DFT results

[r2SCAN meta-GGA] tetragonal BaCdAsF [P4/nmm, #129], uniaxial strain ∥ [001]: +2%: harmonic mean of the directional hole effective masses = 0.421 m_0, strain-induced change in total energy = 1.182 meV atom⁻¹, uniaxial stress (+ tensile, − compressive) = 0.866 GPa
[WC] hexagonal KScSiO₄ [P6₃, #173], in the unit cell of KAlSiO₄: harmonic mean of the directional hole effective masses = 2.788 m_0
[vdW-DF-C09] Mo4SSe7 [P3m1]: harmonic mean of the directional hole effective masses = 1.018 m_0
[GGA-PBE] tetragonal Li₂CaGeO₄ (lithium calcium germanate) [I-42m, #121] (remark: doubtful): harmonic mean of the directional hole effective masses = 2.888 m_0
[GGA-PBEsol] InAlS3 [P63/mmc]: harmonic mean of the directional hole effective masses = 0.822 m_0, VRH shear modulus G = 32.44 GPa, isotropic Young's modulus in the Voigt–Reuss–Hill (VRH) scheme = 86.20 GPa, elastic tensor component C11 = 119.1 GPa, elastic tensor component C12 = 82.64 GPa
[rev-vdW-DF2] trigonal WSSe [P3m1, #156], ε_biax = +0.8% in the (0001) plane: harmonic mean of the directional hole effective masses = 0.878 m_0, strain-induced change in total energy = 1.961 meV atom⁻¹, mean in-plane stress σ∥ (positive = tensile) = 1.988 GPa
[GGA-PBE] rhombohedral Na₂TaNbO₆ (sodium tantalum niobium oxide) [R3, #146], ε_biax = +2% in the (0001) plane (remark: doubtful): harmonic mean of the directional hole effective masses = 3.029 m_0
[GGA-PBE] rutile-type vanadium difluoride, ε_biax = +0.5% in the (001) plane: harmonic mean of the directional hole effective masses = 3.345 m_0, maximum spin magnetic moment on a single atom = 2.699 μB, strain-induced change in total energy = 0.089 meV atom⁻¹, mean in-plane stress σ∥ (positive = tensile) = 0.675 GPa
[GGA-PBEsol] tetragonal SrPbZr₂O₆ (strontium lead zirconium oxide) [I-42m, #121], uniaxial strain ∥ [100]: +1% (remark: doubtful): harmonic mean of the directional hole effective masses = 1.652 m_0
[r2SCAN meta-GGA] TaVO5 [P21/m], -1% uniaxial strain along [100] (remark: doubtful: the cell's symmetry or starting geometry may have kept it from a lower structure): harmonic mean of the directional hole effective masses = 2.445 m_0, uniaxial stress (+ tensile, − compressive) = -1.426 GPa
[GGA-PBE] PbSb2O6 [R-3m] (remark: doubtful): harmonic mean of the directional hole effective masses = 2.720 m_0
[r2SCAN+D3(BJ)] tetragonal KLiTe (potassium lithium telluride) [P4/nmm, #129] (remark: doubtful): harmonic mean of the directional hole effective masses = 0.694 m_0
[PBEsol+D3(BJ)] trigonal Ga₄Se₃S [P3m1, #156]: harmonic mean of the directional hole effective masses = 0.234 m_0
[DFT-LDA] rhombohedral NaSbTe₂ [R-3m, #166] (remark: doubtful): harmonic mean of the directional hole effective masses = 0.468 m_0
[r2SCAN meta-GGA] rhombohedral PbAl₂TiO₆ (lead aluminum titanium oxide) [R32, #155], at p = 6 GPa: harmonic mean of the directional hole effective masses = 1.469 m_0
[SCAN] TaNSe [C2/m]: harmonic mean of the directional hole effective masses = 0.844 m_0